DFT results

[r2SCAN meta-GGA] V₆MoRh (#65): lattice constant a = 5.995 Å, lattice constant b = 8.552 Å, lattice constant c = 4.204 Å, density = 7.774 g/cm³, mean distance to the nearest neighbour = 2.576 Å
[optB88-vdW] PdInAgCu (P4mm): formation energy = -0.06 eV per atom
[HSE06 hybrid DFT] BaAg₂SiS₂Te₂ (#5), +1.6% biaxial strain in the (001) plane: longest distance from Si to its first shell of neighbours = 2.117 Å, strain normal to the (001) plane = -0.902 %
[r2SCAN meta-GGA] lanthanum scandate (#148), on the lattice of LaLuO3: mean distance to the nearest neighbour = 2.224 Å, mean distance from the Sc site to its 6 nearest neighbours = 2.201 Å
[HSE12s+SOC] Mg3Ir2RhGa3 (P-62m): density of states within about 0.2 eV of the Fermi level = 0.303 states/eV per atom
[MS-PBEl] Sc₂O₂Se (#164), -2% uniaxial strain along [0001]: energy relative to the unstrained cell = 3.700 meV/atom, uniaxial stress, positive in tension = -3.843 GPa
[DFT (PBEsol)] Ba₃Hf₂O₇ (#139), -0.75% biaxial strain in the (100) plane (remark: without LO-TO splitting): highest zone-center phonon = 691 cm⁻¹
[r2SCAN meta-GGA] Ag₂MgGeTe₄ (#82): computed smallest direct gap = 0.647 eV
[PET-OMat-S (machine-learned potential)] NbSbO5 (P4/n): lowest optical phonon at the zone centre (negative if imaginary) = 72.10 cm⁻¹, mean lattice thermal conductivity at 300 K = 3.922 W/(m K), lattice thermal conductivity across the c axis at 300 K = 4.156 W/(m K), lattice thermal conductivity along the c axis at 300 K = 3.454 W/(m K), mean lattice thermal conductivity at 300 K with a single isotope of each element = 3.927 W/(m K)
[PET-OMat-S (machine-learned potential)] RhBiSe (#198), at 10 GPa: lowest optical phonon at the zone centre (negative if imaginary) = 71.69 cm⁻¹
[r2SCAN+D3(BJ)-ATM] Na₃Tl₂InO₆ (#12): computed band gap = 1.43 eV
[PET-OMAD-S (machine-learned potential)] SnSi₅ (#44): volume = 22.0 Å³ per atom
[optPBE-vdW] PtNO₂F₆ (#65): formation energy = -1.06 eV per atom
[vdW-DF2] K₂MgGeTe₄ (#121): computed smallest direct gap = 0.444 eV
[r2SCAN meta-GGA] Hf3SnO8 (P-43m), on the lattice of Hf3GeO8: mean distance to the nearest neighbour = 2.037 Å, mean distance from the Sn site to its 4 nearest neighbours = 1.962 Å
[HSE06 hybrid DFT] TiMo₂CN₂ (#156): elastic constant C33 = 851.9 GPa, elastic constant C44 = 204.1 GPa, largest spin moment on one atom = 0.302 μB, Poisson's ratio (Hill average) = 0.223, longitudinal speed of sound in a polycrystal = 9.197 km/s, transverse speed of sound in a polycrystal = 5.489 km/s